DFT results

- Si(OEt)4 adsorbed on fluorinated monoclinic HfO2(-111), with 18.3 F per nm², molecular adsorption, coverage 0.76 nm⁻²: r²SCAN+rVV10 (remark: the surface is metastable, as it has a lower form; a bond of the surface opens) adsorbate net charge from Bader analysis 0.21 e, vacuum level shift upon adsorption -1.79 eV
- polar Pca2₁ phase of Hf0.5Zr0.5O2 with 3.12 cat.% Mg and compensating vacancies on 1.56% of O sites, (111) film, in-plane biaxial strain +2%, a single quasi-random Zr16Hf15MgO63 configuration: r²SCAN+rVV10 effective coordination number (ECN) of Mg 5.3, mean bond length around Mg 2.119 Å, effective coordination number (ECN) of Hf 6.6, mean bond length around Hf 2.138 Å, effective coordination number (ECN) of Zr 6.5, mean bond length around Zr 2.151 Å
- bare β-Ga2O3(010), reaction Ga(tfac)2* + Htfac(g) → Ga(tfac)3* + H* (on O) (tfac = trifluoroacetylacetonate) at a top Ga atom (originally bonded to 3 O), 1.37 nm² cell: RPBE//r²SCAN+rVV10 (remark: not checked against measurements; a state may be metastable; crowded by its periodic images; the surface is metastable, as it has a lower form) reaction energy of the ligand's uptake 0.30 eV
- ZrCl4 on the unpassivated (10-10) face of wurtzite ZnO, molecular adsorption, coverage 0.75 nm⁻²: r²SCAN+rVV10 minimum Cl-Zn distance between adsorbate Cl and surface Zn 2.32 Å, minimum Zr-O distance between adsorbate Zr and surface O 2.02 Å, largest-magnitude change in Zr-Cl bond length on adsorption (signed) 0.282 Å
- amorphous SiO2 surface at a coverage of 4.1 OH per nm², N atom (in a molecule with no bond to the surface; bonded to 2 C and Si) of intact adsorbed SiH(NMe2)3, at a coverage of 0.69/nm²: r²SCAN on r²SCAN+rVV10 geometries (remark: one small patch, and a learned potential made the glass; the surface is metastable, as it has a lower form) atoms-in-molecules (AIM) charge on N in the ground state -1.61 e, final-state partial charge on N from Bader analysis, including the charge of the core hole -1.34 e, gain in QTAIM electron population of the adsorbate due to the core hole (exaggerates the charge transfer) 0.06
- CH3N(CH)CCHN(CH2)CH2 adsorbed on Ni-terminated δ-Ni2Si(100) (axes b < a < c): optB88-vdW//rev-vdW-DF2 (remark: the same calculation in rev-vdW-DF2 missed its lab check) formation energy referenced to gas-phase CH4, NH3 and H2 7.41 eV
- low-density a-InGaZnO4 (ρ = 4.75 g/cm³), In atom (neighbours O at 2.09, 2.09, 2.14, 2.15 and 2.20 Å; nearest metal Ga at 2.79 Å; 4.57 Å from the defect) at an O vacancy (charge +1; the missing O was bonded to 1 In and 2 Ga; nearest metals Ga at 1.9 Å, In at 2.2 Å, Ga at 2.6 Å, Zn at 3.2 Å and Zn at 3.3 Å): HSE06 on r²SCAN geometries (remark: not checked against measurements; a learned potential made the glass; this method's Ga and In couplings were 30 to 70% too small in two measured radicals; the isotropic part lacks core polarization; this form is never the stable one in HSE06) isotropic hyperfine constant A_iso of ¹¹⁵In 133 MHz, smallest-magnitude principal value of the ¹¹⁵In hyperfine tensor 129 MHz, ¹¹⁵In hyperfine interaction along the principal axis of second-strongest coupling 130 MHz, principal value of A(¹¹⁵In) with the largest magnitude 139 MHz
- bare Mo(110) substrate, ordered monolayer of the carboxylic acid C7H6O2 (R-COOH → RCOO* + ½ H2, R = phenyl), coverage 4.09 molecules nm⁻², 2 per surface cell: optB88-vdW on rev-vdW-DF2 geometries (remark: not checked against measurements; noisy by about 0.05 eV) work function of the bare surface 4.85 eV
- (331)-oriented Rh surface in #225, vicinal to (111), no surface reconstruction: RPBE on rescaled PBEsol geometries (remark: not checked against measurements) work function φ 4.58 eV [measured: Rh (Fm-3m): work function = 4.98 eV (thermionic)]
- diamond cubic Si in Fd-3m, interstitial Sc, charge 0, spin 3/2, about Td symmetry: PBEsol on HSE06 geometries (remark: the ground state is unsure; sensitive to the k-mesh) net spin magnetization summed over all Sc sites 0.47 electrons, net spin magnetization summed over all Si sites 2.53 electrons
- cluster of 3 Mo atoms on W(110) precovered with 0.5 ML of O at threefold sites in a (2×1) pattern, lowest-energy isomer located, incl. any surface reaction: RPBE (remark: the same calculation in r2SCAN+rVV10 missed its lab check; it reacts with the surface, and a lower structure may well be missing) binding energy per atom relative to isolated adatoms (positive = bound) 1.54 eV, E_f/atom, referenced to the bulk metal 0.72 eV, cluster binding energy per atom with respect to atoms in vacuum (> 0 if bound) 4.93 eV
- one-third dissociated H2S monolayer on zinc-blende ZnS(110) (one molecule per surface Zn, fragments SH and H), band of the S-H stretch of SH2 bonded to Zn (the 5th highest in wavenumber of 6 such; one mode per cell), A_cell = 1.2 nm²: DFT-PBEsol average length of the bonds undergoing the stretching vibration 1.402 Å